Simulation summary

Pt2SiTeY2 (R3m, No. 160) was studied in DFT (PBEsol), where its heat of formation equals -1.1 eV per atom.
Within optB88-vdW, HfS5Se3Sn3 (Pm, No. 6) is found to have a heat of formation of -0.7 eV per atom.
Within DFT (PBEsol), Co3Ge4Ni4 (P3m1, No. 156) is found to have a heat of formation of -0.3 eV per atom.
Within DFT (PBEsol), antifluorite K2ReCl6 (Fm-3m) is found to have a heat of formation of -1.3 eV per atom. Experiment gives it a formation enthalpy of -1310.4 kJ/mol, or -1.509 eV/atom (298 K).
FeO2SiSr (P4/mmm, No. 123) was studied in DFT (r2SCAN) (remark: doubtful: it includes the strain energy of another functional's geometry), where its heat of formation equals -0.7 eV per atom.
CoMgNd4 (F-43m, No. 216) was studied in DFT (PBE), where its heat of formation equals -0.1 eV per atom.
Within DFT (PBEsol), NaPb (Pm-3m) is found to have a heat of formation of -0.1 eV per atom. Measurements on NaPb (I41/acd) find a formation enthalpy of -45.9 kJ/mol (298 K).
K3Nb2O9Ta (Cm, No. 8) was studied in MACE-MPA-0 (machine-learned potential), where its heat of formation equals -2.7 eV per atom.
AsB2Ga2N3 (Pmm2, No. 25) was studied in PET-OMAD-S (machine-learned potential) (remark: doubtful: it includes the strain energy of another functional's geometry), where its heat of formation equals 0.0 eV per atom.
Within DFT (PBE), CuNbO2S (Cc, No. 9) is found to have a heat of formation of -1.4 eV per atom.
Within DFT (PBEsol), NNb (P63mc, No. 186) is found to have a heat of formation of -0.9 eV per atom. Measurements on NNb (phase not stated) find a formation enthalpy of -1.28 eV/atom (298 K).
AuInSn2 (P4mm) was studied in revTPSS (remark: doubtful: it includes the strain energy of another functional's geometry), where its heat of formation equals -0.1 eV per atom.
N2SSn2 (P63/mmc, No. 194) was studied in DFT (PBE), where its heat of formation equals 0.3 eV per atom.
Within DFT (PBEsol), Ti2PdZn (P4/mmm) is found to have a heat of formation of -0.4 eV per atom.
Within DFT (LDA), SiGe5N8 (Pm) is found to have a heat of formation of -0.6 eV per atom.
Within MACE-MPA-0 (machine-learned potential), B3N4Sb (P-6m2, No. 187) (remark: doubtful: it includes the strain energy of another functional's geometry) is found to have a heat of formation of 1.1 eV per atom.
CrGa4 (Im-3m) was studied in PBE+rVV10L, where its heat of formation equals -0.1 eV per atom.
Within DFT (LDA), In4PSb3 (P-43m, No. 215) is found to have a heat of formation of -0.1 eV per atom.
Within PET-OMat-S (machine-learned potential), Pd4Se5SnTe5 (P3m1, No. 156) (remark: doubtful: it includes the strain energy of another functional's geometry) is found to have a heat of formation of -0.2 eV per atom.
Within DFT (PBE), Ge5C3 (P3m1) is found to have a heat of formation of 0.6 eV per atom.
Within DFT (PBE), PtPdSi2 (Cc) is found to have a heat of formation of -0.6 eV per atom.
Within DFT (PBEsol), BaHfO6SrTi (P4/mmm, No. 123) is found to have a heat of formation of -3.3 eV per atom.
Within DFT (r2SCAN), CdPt7 (Fm-3m, No. 225) (remark: doubtful: it includes the strain energy of another functional's geometry) is found to have a heat of formation of -0.1 eV per atom.
Within PET-MAD-S 1.6 (machine-learned potential), N2SnZn (Ima2, No. 46) is found to have a heat of formation of 0.3 eV per atom.